Calculated properties

rutile SnO$_2$ [P4$_2$/mnm], Ti on the Sn site (Ti$_{\mathrm{Sn}}$), neutral charge state by r2SCAN + T-matrix (remark: not checked against measurements) -> frequency of the lowest phonon-scattering resonance, sharp or broad, determined from scattering phase shifts 7.6 THz
non-crystalline SiOₓ of composition x = 1.75 (Si$_{40}$O$_{70}$ cell), reaction Si-O + HCl → Si-Cl + H-O of one molecule with one Si-O bond, one site chosen for a low TS energy: bond length 1.65 Å, Si under attack bound to 3 O and 1 Si, departing O bound to 2 Si, ∠Si–O–Si = 135° by rev-vdW-DF2 on r2SCAN+rVV10 geometries (remark: barely checked against measurements; the glass is a bond-switching model; probably about 0.2 eV too low, to judge by coupled cluster on molecules) -> transition-state energy relative to the gas-phase molecule and pristine glass 0.27 eV, activation energy relative to the molecule's lowest-energy state next to the bond 0.50 eV
amorphous ternary oxide containing indium and zinc in a mole ratio of 1 to 5, O atom (bonded to 3 Zn; to 4 Zn without the defect; 1.71 Å from the defect) at an O vacancy holding two H (charge +2; as one H on metal and a hydroxyl; the missing O was bonded to 4 Zn; nearest metals Zn at 1.9 Å, Zn at 2.0 Å, Zn at 2.2 Å, Zn at 2.4 Å and Zn at 2.7 Å) by r²SCAN (remark: such values missed their lab check; a learned potential made the glass) -> ¹⁷O quadrupole coupling constant (C_Q) 3.98 MHz, asymmetry parameter η of the electric field gradient tensor 0.23
first-order saddle point on the gas-phase ligand-exchange pathway from GeH$_2$(CH$_3$)$_2$ + Al(CH$_3$)$_3$ to GeH(CH$_3$)$_3$ + AlH(CH$_3$)$_2$, singlet-state reaction by ωB97X-D3(BJ) -> r_Ge–H (breaking bond) 1.82 Å, Mayer bond order for the Ge-H bond being cleaved 0.36, r_Al–C (breaking bond) 2.08 Å, Mayer bond order for the Al-C bond being cleaved 0.70, length of the forming Ge–C bond 2.42 Å, Mayer bond order of the forming Ge-C bond 0.44
Si(110) surface with all other sites capped by H, band of the bend of SiH bonded to Ge and two Si (2 modes per cell) beside the reacting site before the step SiH3CH3(g) → SiH2CH3* + H* (at two bonded surface atoms (bare Ge and bare Ge)), computational cell 1.3 nm² in area by r2SCAN+rVV10 -> lower end of the band's harmonic frequency range 609 cm^-1, harmonic vibrational frequency of the band's highest mode 639 cm^-1
amorphous ternary oxide containing gallium and zinc in a mole ratio of 5 to 1, Ga atom (bonded to 4 O; 3.25 Å from the defect) at interstitial H (charge -1; as a hydroxyl; nearest metals Ga at 2.3 Å, Ga at 2.4 Å, Ga at 2.4 Å, Zn at 2.7 Å and Ga at 3.1 Å) by r²SCAN (remark: such values missed their lab check; a learned potential made the glass; metals trap two of the electrons; includes a lasting rearrangement of the glass) -> NQCC C_Q for Ga-71 21.6 MHz, asymmetry parameter η of the electric field gradient tensor 0.30
amorphous ternary oxide containing indium and zinc in a mole ratio of 1 to 3, H atom (of a hydroxyl; nearest O at 0.997 and 1.66 Å; its O has Zn at 2.01 Å (which has 4 O), In at 2.10 Å (5 O), In at 2.54 Å (6 O)) at interstitial H (charge +1; as a hydroxyl; nearest metals Zn at 2.3 Å, Zn at 2.5 Å, In at 2.8 Å, In at 2.8 Å and In at 3.0 Å) by HSE06 on r2SCAN geometries (remark: such values missed their lab check, which had only other elements; a learned potential made the glass; includes a lasting rearrangement of the glass) -> ²H C_Q 0.206 MHz, asymmetry parameter η of the electric field gradient tensor 0.05
a shorted capacitor of polar (Pca21) Hf0.5Zr0.5O2 (001) between W(110) electrodes, 8 cation planes thick, ordered alloy, bcc W strained to fit the film, abrupt single-domain model, polarization counted from cubic fluorite, with Ru in place of the metal of the electrode's first plane at its top interface, polarized toward the top interface, planes counted from the interface that the polarization points away from by r2SCAN+rVV10 (remark: not checked against measurements; an electrode reconstructed) -> average cation Bader charge in cation layer 7 2.66 e, average cation Bader charge in cation layer 8 2.39 e
B on C's site near the interface of SiO2 on the polar faces of 4H-SiC, 1.3 Å into the 4H-SiC from interface 1, the Si face, (0001), of 4H-SiC against SiO2, at a site bonded to 4 Si by HISS (remark: one site in one model; one charge is only metastable; includes a wider rearrangement of the stack; the same calculation in HSE06 missed its lab check) -> position of the +1/0 charge transition level relative to the valence-band maximum of 4H-SiC -0.67 eV
bimolecular gas-phase addition step HBr + MoOCl$_4$ → Mo(OH)BrCl$_4$ by ωB97X-D3(BJ) -> d(H–Br) of the broken bond in the product 2.53 Å, MBO of the broken H–Br bond in the product 0.03, Mo–Br internuclear separation for the product's new bond 2.52 Å, BO_Mayer(Mo–Br) of the new bond in the product 1.04, H–O internuclear separation for the product's new bond 0.97 Å, BO_Mayer(H–O) of the new bond in the product 0.91
gas-phase ligand exchange Ru(dmpd)2 + AlCl3 → Ru(dmpd)Cl + Al(dmpd)Cl2, dmpd: 2,4-dimethylpentadienyl by ωB97X-D3(BJ) -> relative entropy ΔS of the singlet TS in step 1 of 2 at 298 K and 1 bar (separated reactants as zero) -186.2 J/(mol K), zero-point part of the activation enthalpy with respect to the separated reactants in step 1 of the 2-step singlet mechanism 3.2 kJ/mol
cubic diamond (C), Pt at a substitutional site (Pt$_{\mathrm{C}}$), charge -2, spin 1, about C3v symmetry, nucleus: Pt with 7 C at 1.89 to 2.52 Å, part of the defect and with the most spin by HSE (remark: transition-metal guests' couplings missed their lab check; the ground state is unsure; much of the isotropic part may be the PAW potential's error; the orbital term is left out, and may be large) -> smallest-magnitude principal value of the ¹⁹⁵Pt hyperfine tensor -217 MHz, intermediate-magnitude principal value of the ¹⁹⁵Pt hyperfine tensor -217 MHz, largest-magnitude principal value of the ¹⁹⁵Pt hyperfine tensor -914 MHz, core-polarization contribution to the isotropic ¹⁹⁵Pt hyperfine coupling -382 MHz
aqueous cleavage of the Si-O bond of SiF-O at a corner of the cube Si8O12, whose other corners bear H (a cluster model of SiO2) by HF2⁻, plus 3 explicit H2O, etchant conc. 1 M, proceeding associatively on a path other than the lowest found by PBE0-D3(BJ)/SMD//B3LYP-D4 (remark: this method missed its lab check) -> free energy of activation ΔG$_{act}$ (25 °C, max. rise from reactants or any prior minimum) 60.5 kJ/mol
the reaction SiH3N(CH3)2* → N(CH3)2* + SiH3* on Si-terminated NbSi2(10-12) precovered with 3.9 N(CH3)2 per nm², 1.53 nm² cell by rev-vdW-DF2 (remark: this method missed its lab check on clean surfaces' barriers; an adsorbed state may be short-lived; the layer rearranges into a higher form than its reference, and a lower one may exist; the barrier may be far too high, as the top wasn't joined to the reactant; a lower path, on which other bonds change too, may exist; no saddle, as the path falls straight to the products) -> top of the proposed energy profile, referenced to the adsorbed reactant 1.16 eV
inward hopping of B atoms at the stepped (211) facet of Rh, 1.4 × 10¹⁴ B atoms/cm², migration from the most favorable site no deeper than 2.15 Å to the most favorable one 2.15–4.3 Å deep by RPBE on rescaled rev-vdW-DF2 geometries (remark: not checked against measurements) -> ZPE-uncorrected overall barrier 2.14 eV
Si–O bond breaking in SiF$_3$-OHf(OH)$_3$ (a cluster representing hafnium silicate) via H$_3$O⁺-assisted hydrolysis in water, associative pathway, 3 additional explicit waters, etchant concentration 1 mol/L by r2SCAN-D4/SMD//B3LYP-D4 (remark: this method missed its lab check; includes the metal's uptake of water; the metal may hold too few waters; forms with a further bridge, which can be much lower, were left out) -> relative Gibbs energy of the pre-reactive complex (25 °C, separated reactants as zero) -47.5 kJ/mol, ΔG‡(TS1) vs. separated reactants (Si–O formation + H transfer, 25 °C) -34.7 kJ/mol, free-energy difference at 25 °C (first intermediate, an adduct, minus separated reactants) -41.4 kJ/mol, ΔG(TS2, 2 H transfers) vs. separated reactants at 25 °C -8.9 kJ/mol, relative free energy at 25 °C of the adduct formed as the second intermediate, with the sum of the isolated reactants set to zero -28.8 kJ/mol, TS3 free energy vs. free reactants (Si-O bond rupture, 25 °C) -12.3 kJ/mol
galena (PbS) [Fm$\bar{3}$m], Ru in an interstitial position (Ru$_{\mathrm{i}}$) by r2SCAN+rVV10 -> Bader charge of the Ru atom in charge state +3 0.52 e
lone Co adatom on the Ru-alloyed Mo(110) surface, with Ru in 25% of top-layer sites by r2SCAN+rVV10 (remark: functionals disagree on its spin; the added element's arrangement is assumed) -> shortest distance to an Ru atom at the most stable adsorption site 2.38 Å, adsorption height at the most stable site, measured from the clean surface's topmost atom 1.60 Å, Bader partial charge at the energetically preferred site -0.15 e, Hirshfeld spin moment (absolute value) of the adsorbed atom at its global-minimum adsorption site 2.07 Bohr magnetons
initially clean m-HfO$_2$($\bar{1}$11) carrying 10.7 added HBr per nm², recoil ejection of H3O from the surface, non-covalently held H$_3$O, kicked as one body along the outward normal with 6.125 eV, O depth 1.57 Å from the topmost atom, 1.31 nm² cell, 0 K, one trajectory by r2SCAN molecular dynamics -> peak restoring force on the H$_3$O group 1.06 eV/Å, Δz of H$_3$O at F$_{max}$ 0.88 Å, emission angle θ with respect to the surface normal as the H$_3$O comes clear 4 °, lateral KE of the ejected H$_3$O as it comes clear 0.01 eV, KE_rot + KE_vib of H$_3$O as it clears the surface 0.07 eV, slab KE as the H$_3$O fragment clears the surface 0.18 eV
gaseous Si(OH)2(OEt), name: ethoxodihydroxosilicon by G0W0@ωB97X-D3(BJ)//ωB97X-D3(BJ) (remark: not checked against measurements) -> binding energy of occupied level 19 counted down from the HOMO, degenerate levels counted once 31.2 eV, binding energy of occupied level 20 counted down from the HOMO, degenerate levels counted once 31.8 eV
O interstitial in amorphous InGaZnO$_4$ (cooling rate 270 K/ps), site hosting a peroxo group at defect charge 0, one O having Zn neighbors at 1.94 and 1.98 Å, its partner Zn at 1.93 Å and In at 2.15 Å by HISS (remark: a learned potential made the glass; not checked against measurements, and a related check on crystals missed; a single hole may be bound too weakly; one site in one model; includes a lasting rearrangement of the glass) -> (−1/−2) defect level below the bottom of the conduction band 1.29 eV, (−1/−2) defect level above the top of the valence band 1.95 eV
the gas-phase reaction ZrCl3(OiPr) → ZrHCl3 + Me2CO by transition-state theory on PBE0-D3(BJ) (remark: not checked against measurements; the saddle lies below the separated products; a structure keeps a stray imaginary mode) -> common logarithm of the unimolecular rate coefficient in the high-pressure limit (s⁻¹), 400 °C -1.7
Cu [Fm-3m], V-C pair (V on Cu's site and interstitial C), 108-site supercell by r²SCAN (remark: not checked against measurements; only an order of magnitude, with no vibrational entropy) -> log10 of the equilibrium association constant K = [XY]/([X][Y]) in dilute solution at 100 °C (pair and free-solute concentrations per host atom) 14.2, log10 of the equilibrium association constant K = [XY]/([X][Y]) in dilute solution at 400 °C (pair and free-solute concentrations per host atom) 8.2
Al1 Rh1 [Pm$\bar{3}$m], migration of the P interstitial, in 1 bar PH$_3$ + 1 bar H$_2$, dilute limit assumed, compound phases excluded by r2SCAN + harmonic transition-state theory (remark: not checked against measurements; the small cell strains the interstitial, raising its energy; the small cell strains the saddle, raising its energy) -> log10 P (permeability in atoms/m/s, T = 100 °C) -63.3, log10 P (permeability in atoms/m/s, T = 400 °C) -24.7, log10 P (permeability in atoms/m/s, T = 800 °C) -6.7
oxygen interstitial (O_i) in the vicinity of the monolayer MoS$_2$/a-SiO$_2$ interface, 7.8 Å from interface 2 on the a-SiO$_2$ side, q = 0: 1 O + 1 Si neighbours, q = -2: 2 Si neighbours by HSE06+D3(BJ) (remark: one site in one model) -> total spin moment in charge state 0 0.00 Bohr magnetons, nearest-neighbour distance of the O atom (O–O), q = 0 1.459 Å, IAO partial charge on O (charge state 0) -0.47 e
Si₂Ge≡Ge• centre near the SiO$_2$/relaxed Si$_{0.5}$Ge$_{0.5}$(001) interface, 0.5 Å into the Si0.5Ge0.5 from interface 2, total charge 0, reaction: Ge-H + H2O → Ge-OH + H2 by RPBE (remark: one path at one site in one model; the products have a lower arrangement; not checked against measurements) -> E$_{TS}$ − E$_{FS}$ 0.98 eV, energy of reaction (final minus initial state) 1.12 eV
α-Al2O3 [R-3c], interstitial Cu, charge +2, 1 unpaired electron, no free-carrier scattering, 1e20 defects/cm³, 300 K, relaxation-time approximation by HSE06 (partly with r2SCAN force constants) + T-matrix and Boltzmann transport (remark: the same calculation in r2SCAN missed its lab check on dopants that give free carriers; the defect's scattering is probably a little low; leaves out scattering by the defect's spin or reorientation) -> 50% accumulation frequency of the lattice thermal conductivity 3.9 THz, phonon MFP at 50% thermal conductivity accumulation 52 nm
(101) face of alpha-cristobalite SiO$_2$ carrying 4.9 hydroxyls per square nanometre as single silanols, C atom (in C8H17N2Ni; bonded to H, N and 2 C; C-N 1.47 Å, C-C 1.52 to 1.53 Å) of the adsorbed product of the step O-H* + Ni(iPr-amd)2 → O-Ni(iPr-amd)* + HiPr-amd (iPr-amd = N,N'-diisopropylacetamidinato), adsorbate coverage of 0.61 per nm² by r2SCAN+rVV10 (remark: the product may have lower forms) -> bond length d(C-H) 1.10 Å, height above the topmost non-hydrogen atom of the adsorbate-free surface 2.2 Å
bare, unpassivated ($\bar{1}$11) surface of the monoclinic polymorph of ZrO$_2$, surface Zr atom (bonded to 6 O, and to O of the adsorbate; 1.4 Å below the adsorbate-free surface's top heavy atom; one of 3 alike) beside intact adsorbed W(CO)6, adsorbate coverage of 0.75 per nm² by r2SCAN ΔSCF on r2SCAN+rVV10 geometries (remark: its lab check passed, but had no case like this; its calibration, in a metal, may not carry over; less sure, as electrons probably drifted into a level that the hole pulls down; less sure for a transition metal in a compound) -> BE(Zr 3d5/2) relative to E$_{vac}$ of the surface prior to adsorption (single-line experimental calibration) 186.74 eV
Ru1 Si1 [Pm$\bar{3}$m], Sb on the Si site (Sb$_{\mathrm{Si}}$) by RPBE on r2SCAN geometries (remark: not checked against measurements) -> dissolution energy of Sb with elemental bulk Sb and Si as reference states 2.82 eV
oxygen vacancy (V_O) in the vicinity of the GeO$_2$/Ge(001) interface, 0.4 Å from interface 1 in a-GeO$_2$, coordinated by 2 Ge by HSE (remark: one site in one model; one charge is only metastable; not converged with the cell's size; this method missed its lab check) -> (+2/+1) charge transition level above the Ge VBM -0.17 eV, trap level depth E$_c$ − E$_t$ for the +2/+1 transition, relative to E$_c$ of germanium 0.83 eV, thermodynamic transition level ε(+2/+1) relative to the valence band maximum of amorphous GeO$_2$ 3.37 eV, conduction band minimum of amorphous GeO$_2$ minus the (+2/+1) charge transition level 1.81 eV, (+2/0) charge transition level above the Ge VBM -0.30 eV, trap level depth E$_c$ − E$_t$ for the +2/0 transition, relative to E$_c$ of germanium 0.96 eV
Ge(SiH$_3$)$_3$–OH + H$_3$O⁺(aq) (Ge–O acid hydrolysis, SiGe cluster model), associative pathway, 3 additional explicit waters, etchant concentration 1 mol/L by r2SCAN-D4/SMD//B3LYP-D4 (remark: this method missed its lab check) -> relative Gibbs energy of the pre-reactive complex (25 °C, separated reactants as zero) 20.9 kJ/mol, ΔG‡(TS1) vs. separated reactants (Ge–O formation + H transfer, 25 °C) 34.9 kJ/mol, free-energy change from the separated reactants to the second transition state (Ge–O bond scission accompanied by hydrogen transfer) at 25 °C 31.4 kJ/mol, Gibbs free energy of the product complex relative to the separated reactants at 25 °C 19.3 kJ/mol